{"compound": "GeSc4Te7", "space_group": "P-3m1", "method": "LDA", "ΔEf [eV atom⁻¹]": -1.0}